DFT results

Q: What does DFT (r2SCAN) give for the (11-20) surface of BaPt2In (R-3m) (6.9 Å film) (remark: doubtful)?
A: The work function is 3.60 eV.

Task: estimate the DFT (r2SCAN) result for a thin film exposing the (110) face of Sc3BC3 (thickness t ≈ 12 Å (ordered-cell indices), Hf substitution at the outermost Sc sites).
Answer: work function 3.57 eV

Q: What does HSE12 give for the (1 1 0) surface plane of AgCu3 (P4/mmm, tetragonal) (5.7-Å-thick slab)?
A: The work function is 4.38 eV.

Task: estimate the hybrid DFT (HSE06) result for the (1 1 0) surface plane of IrRhIn2 (Fm-3m, cubic) (9.1-Å-thick slab).
Answer: work function 4.75 eV

Task: estimate the SCAN+rVV10 result for the (0 0 1) surface plane of IrB (Pnma, orthorhombic) (8.1-Å-thick slab).
Answer: work function 5.15 eV

Task: estimate the SOGGA result for the (1 1 0) surface plane of YAlSi (I41md, tetragonal) (7.2-Å-thick slab).
Answer: work function 3.90 eV

Task: estimate the r²SCAN+rVV10 result for the (10-10) surface plane of YNi4GaAl2 (R-3m, rhombohedral) (5.8-Å-thick slab).
Answer: work function 4.09 eV

Q: What does DFT (r2SCAN) give for the (0 0 1) surface plane of V8Mo4Cr (C2/m, monoclinic) (9.1-Å-thick slab)?
A: The work function is 3.84 eV.

Q: What does DFT (r2SCAN) give for the (1 1 0) surface plane of CdHg2Te3 (F222, orthorhombic) (4.5-Å-thick slab)?
A: The work function is 4.61 eV.

Q: What does HSE12s give for a thin film exposing the (001) face of Fe2Pd8Au (thickness t ≈ 12 Å (ordered-cell indices), Ni substitution at the outermost Pd sites)?
A: The work function is 4.07 eV.

Q: What does DFT (LDA) give for the (0001) surface plane of Co (P6/mmm, hexagonal) (3.2-Å-thick slab)?
A: The work function is 4.47 eV.
Experiment gives Co (P63/mmc) a work function of 5.2 eV (single crystal, (0001) face, angle-resolved photoemission).

Task: estimate the DFT-PBEsol result for the (11-20) surface plane of Zr4CuC2N (R-3m, rhombohedral) (4.9-Å-thick slab).
Answer: work function 3.22 eV

Task: estimate the DFT (r2SCAN) result for the (0 1 0) surface plane of TaW2Mo (Imm2, orthorhombic) (9.0-Å-thick slab).
Answer: work function 4.74 eV

Q: What does DFT-PBEsol give for the (0 0 1) surface plane of RhGe (Pnma, orthorhombic) (6.5-Å-thick slab)?
A: The work function is 4.68 eV.

Q: What does DFT-PBEsol give for the (1 0 0) surface plane of orthorhombic CrB (8.7-Å-thick slab)?
A: The work function is 4.67 eV.
Experimentally, CrB (Cmcm) has a work function of 3.03 eV (298 K).

Task: estimate the DFT-PBEsol result for In substituting for Bi in a sheet of Pd5BiSe2 (1 in 4).
Answer: work function 4.70 eV